First-principles data

We ran PBEsol on the band of the antisymmetric Pt-C stretch of CH3 bonded to Pt (one mode per cell) at the reacting site after the step Pt(MeCp)Me3 → Pt(MeCp)Me2* + Me* on Ru(0001), with a quarter layer of O in hcp hollows (2×2) (1.0 nm² per periodic cell) (remark: such values missed their lab check in r2SCAN+rVV10; the product may have lower forms) and found that its harmonic frequency is 523 cm⁻¹.
When the band of the bend of OH bonded to Si (mixed with the rock of CH3 bonded to C; antisymmetric N-C stretch of CH2 bonded to C and N; the higher in wavenumber of 2 such; one mode per cell) at the reacting site after the step O-SiMe3* + SiH2(NEt2)2 → O-SiH2(NEt2)* + SiMe3(NEt2) (earlier: SiMe3(NMe2) binds at O-H and loses NMe2 as HNMe2) on (101)-oriented alpha-cristobalite SiO2 with 4.9 Q3 Si-OH surface sites per nm² (1.6 nm² per periodic cell) is calculated with r2SCAN+rVV10 (remark: such values missed their lab check in r2SCAN+rVV10; the product may have lower forms), the harmonic frequency is 1078 cm⁻¹.
We ran PBEsol on a defect pair of O substituting for Se and the W vacancy in 2H-WSe2 (2H polytype, at the measured lattice, charge -2, C1 but nearly Cs symmetry, local vibrational mode: the 2nd highest of 3, an asymmetric W-O-W stretch) (remark: the ground state's spin is unsure) and found that its harmonic frequency calculated in the 72-atom host supercell with one k-point is 472 cm⁻¹.
We ran PBEsol on the band of the Si-C stretch of CH2 bonded to C and Si (one mode per cell) at the reacting site after the step Si-H* + Si(nPr)Cl3 → Si-Si(nPr)Cl2* + HCl on H/Si(100)-(2×1) at 1 ML coverage (one H on each dimerized Si) (1.2 nm² per periodic cell) (remark: the product may have lower forms) and found that its harmonic frequency is 718 cm⁻¹.
When the band of the skeletal bend at C bonded to three C and Hf (mixed with the skeletal bend at CH bonded to two C and Hf; the higher in wavenumber of 2 such; 3 modes per cell) at the reacting site after the step N-H* + Hf(MeCp)2Me(OMe) → N-Hf(MeCp)2(OMe)* + CH4 on (0001) face of beta-Si3N4 carrying 6.0 NH2 sites and 6.0 NH sites per nm² (1.5 nm² per periodic cell) is calculated with r2SCAN+rVV10 (remark: such values missed their lab check in r2SCAN+rVV10; the product may have lower forms), the intensity-weighted mean harmonic frequency is 637 cm⁻¹ and the harmonic wavenumber after deuteration (H → D) is 567 cm⁻¹.
We ran RPBE at r2SCAN's lattice on a defect pair of Se substituting for As and Si substituting for As in GaAs (charge 0, Cs symmetry, local vibrational mode: the highest of 3) and found that its harmonic frequency calculated in the 64-atom host supercell with one k-point is 401 cm⁻¹.
When the band of the antisymmetric stretch of H bonded to Mo and Si (mixed with the symmetric stretch of H bonded to Mo and Si; 2 modes per cell) at the reacting site before the step Cl* + SiH3* → SiH3Cl (earlier: SiH3Cl dissociates at its bond to Cl) on bare Mo(110) (1.1 nm² cell) is calculated with r2SCAN+rVV10 (remark: such values missed their lab check in r2SCAN+rVV10), the intensity-weighted mean harmonic frequency is 1054 cm⁻¹ and the harmonic wavenumber after deuteration (H → D) is 756 cm⁻¹.
When the band of the skeletal bend at CH bonded to two C (the 2nd highest in wavenumber of 3 such; one mode per cell) at the reacting site after the step OH* + aniline → NHPh* + H2O on (-111) facet of monoclinic HfO2 hydroxylated to 2.3 terminal and 2.3 bridging OH sites per nm² (1.3 nm² per periodic cell) is calculated with rev-vdW-DF2 (remark: such values missed their lab check in r2SCAN+rVV10; the product may have lower forms), the harmonic frequency is 616 cm⁻¹.
When the band of the rock of CH3 bonded to N (the 2nd highest in wavenumber of 4 such; 2 modes per cell) at the reacting site after the step SiMe3(NMe2) → SiMe3* + NMe2* on bare hexagonal La2O3(0001) (1.2 nm² cell) is calculated with r2SCAN+rVV10 (remark: such values missed their lab check in r2SCAN+rVV10; the product may have lower forms), the intensity-weighted mean harmonic frequency is 1134 cm⁻¹ and the harmonic wavenumber after deuteration (H → D) is 897 cm⁻¹.
When As on N's site next to B on Ga's site in wurtzite GaN (space group P63mc) (charge +1, Cs symmetry, local vibrational mode: the 2nd highest of 7) is calculated with PBEsol at r2SCAN's lattice, the harmonic vibrational frequency is 802 cm⁻¹.
When the band of the less bonded S-H stretch of hydrogen-bonded SH2 bonded to Zn (one mode per cell) at the reacting site before the step S-H* + SiMe3(NMe2) → S-SiMe3* + HNMe2 on H2S-covered zinc-blende ZnS(110) (one molecule per topmost Zn, degree of dissociation into SH and H equal to 1/3) (1.2 nm² per periodic cell) is calculated with PBEsol, the harmonic frequency is 2235 cm⁻¹.
When interstitial H next to interstitial H in alpha-quartz GeO2 (space group P3121) (charge 0, C2 symmetry, local vibrational mode: the highest of 5, mainly a stretch of H-H) is calculated with HSE06 at r2SCAN's lattice, the harmonic vibrational frequency is 4461 cm⁻¹.
When the band of the antisymmetric Sn-O stretch of O bonded to Hf and three Sn (the higher in wavenumber of 2 such; one mode per cell) at the reacting site after the step HfCl4 → HfCl3* + Cl* on bare rutile SnO2(110) (1.3 nm² cell) is calculated with r2SCAN+rVV10 (remark: such values missed their lab check in r2SCAN+rVV10; the product may have lower forms; less sure, as it couples to atoms that were held), the harmonic frequency is 602 cm⁻¹.
When the band of the P-H stretch of PH bonded to Ga, In and P (one mode per cell) at the reacting site before the step Zn(CH3)2(g) + H* → ZnCH3* + CH4(g) (at a surface P atom; with one H on each dimer) on In0.5Ga0.5P(001)(2×2)-H (1.3 nm² per periodic cell) is calculated with PBEsol, the harmonic frequency is 2325 cm⁻¹.
When a defect pair of a substitutional S impurity and interstitial O in Ge (at the measured lattice, charge +2, Cs symmetry, local vibrational mode: the highest of 3, an asymmetric Ge-O-Ge stretch) is calculated with RPBE, the harmonic frequency calculated in the 64-atom host supercell with one k-point is 791 cm⁻¹.
We ran rev-vdW-DF2 on the band of the antisymmetric deformation of CH3 bonded to N (mixed with the umbrella of CH3 bonded to N; the higher in wavenumber of 2 such; 16 modes per cell) at the reacting site after the step Hf(NMe2)4 → Hf(NMe2)3* + NMe2* on Ir(111) with no preadsorbed species (1.0 nm² per periodic cell) (remark: such values missed their lab check in r2SCAN+rVV10; the product may have lower forms) and found that its intensity-weighted mean harmonic frequency is 1431 cm⁻¹.
When the band of the antisymmetric C-H stretch of CH2 bonded to two C (mixed with the antisymmetric C-H stretch of CH2 bonded to C and Si; antisymmetric C-H stretch of CH3 bonded to C; one mode per cell) at the reacting site after the step O-H* + Si(nPr)Cl3 → O-Si(nPr)Cl2* + HCl on hydroxylated α-Al2O3(0001) with a bridging OH density of 15.3 nm⁻² (1.4 nm² per periodic cell) is calculated with rev-vdW-DF2 (remark: such values missed their lab check in r2SCAN+rVV10; the product may have lower forms), the harmonic frequency is 3004 cm⁻¹.
We ran rev-vdW-DF2 on the band of the antisymmetric N-C stretch of CH3 bonded to N (one mode per cell) at the reacting site after the step SiMe3(NMe2) → SiMe3* + NMe2* on pristine InP(110) (1.5 nm² per periodic cell) (remark: the product may have lower forms) and found that its harmonic frequency is 1165 cm⁻¹.
When a defect pair of Be substituting for Ga and Te substituting for As in CuAu-I ordered In0.5Ga0.5As (space group P-4m2, #115) (In and Ga in alternate (001) planes (the real alloy is mostly random), charge 0, Cs symmetry, local vibrational mode: the 2nd highest of 3) is calculated with r2SCAN, the harmonic vibrational frequency is 460 cm⁻¹ and the harmonic frequency calculated in the 64-atom host supercell with one k-point is 448 cm⁻¹.
We ran PBEsol at r2SCAN's lattice on a defect pair of In substituting for Zn and Li substituting for Zn in ZnSe (charge 0, Cs symmetry, local vibrational mode: the highest of 3) and found that its harmonic frequency calculated in the 64-atom host supercell with one k-point is 400 cm⁻¹.
We ran r2SCAN+rVV10 on the band of the symmetric C-H stretch of CH2 bonded to C and O (3 modes per cell) at the reacting site after the step O-H* + Si(OEt)4 → O-Si(OEt)3* + EtOH on amorphous InGaZnO4 slab bearing 6.9 OH per square nanometer of surface (1.2 nm² per periodic cell) (remark: such values missed their lab check in r2SCAN+rVV10; one small patch, and a learned potential made the glass; the product may have lower forms) and found that its intensity-weighted mean harmonic frequency is 3007 cm⁻¹, its anharmonic wavenumber estimated from a Morse potential is 2875 cm⁻¹ and its harmonic wavenumber after deuteration (H → D) is 2187 cm⁻¹.
When C on N's site next to C on N's site in wurtzite AlN (space group P63mc) (charge +3, Cs symmetry, local vibrational mode: the only one, mainly a stretch of C-C) is calculated with PBEsol at r2SCAN's lattice, the harmonic vibrational frequency is 1404 cm⁻¹.
When a defect pair of Si substituting for Sb and Te substituting for Sb in GaSb (charge 0, Cs symmetry, local vibrational mode: the highest of 3) is calculated with r2SCAN, the harmonic vibrational frequency is 362 cm⁻¹, the harmonic frequency calculated in the 64-atom host supercell with one k-point is 361 cm⁻¹ and the harmonic LVM frequency ω with ³⁰Si instead of ²⁸Si as the defect Si atom is 352 cm⁻¹.
We ran rev-vdW-DF2 on the band of the Ge-H stretch of GeH bonded to three Si (one mode per cell) at the reacting site before the step O-H* + MoO2Cl2 → O-MoO2Cl* + HCl on Si0.5Ge0.5(100) decorated with OH on each dimer's Si atom and H on its Ge atom, zigzag along the row (1.2 nm² per periodic cell) (remark: one random arrangement of the alloy) and found that its harmonic frequency is 1956 cm⁻¹.
We ran r2SCAN+rVV10 on the band of the symmetric P-H stretch of PH2 bonded to Si (one mode per cell) at the reacting site after the step PH3(g) → PH2* + H* (at the two atoms of one dimer (bare Si and bare Si)) on clean Si0.25Ge0.75(001)-2×1 slab (2.5 nm² per periodic cell) (remark: the product may have lower forms) and found that its harmonic frequency is 2348 cm⁻¹, its anharmonic wavenumber estimated from a Morse potential is 2255 cm⁻¹ and its harmonic wavenumber after deuteration (H → D) is 1684 cm⁻¹.
We ran r2SCAN on a defect pair of Al substituting for Y and N substituting for O in cubic Y2O3 (charge +2, C1 symmetry, local vibrational mode: the 3rd highest of 5, shared by the defect's Al and N) (remark: its lab check passed, but had no case like this) and found that its harmonic vibrational frequency is 688 cm⁻¹ and its ν̃_harm (¹⁴N → ¹⁵N at the defect's N) is 680 cm⁻¹.
When the band of the bend of OH bonded to Hf and Zr (mixed with the bend of OH bonded to Hf and two Zr; the highest in wavenumber of 3 such; one mode per cell) at the reacting site after the step O-HfCl3* + H2O → O-HfCl2(OH)* + HCl (earlier: HfCl4 binds at O-H and loses Cl as HCl) on ZrO2(-111) (monoclinic, hydroxylated, 4.5 bridging OH/nm²) (1.3 nm² per periodic cell) is calculated with PBEsol (remark: such values missed their lab check in r2SCAN+rVV10; the product may have lower forms), the harmonic frequency is 844 cm⁻¹.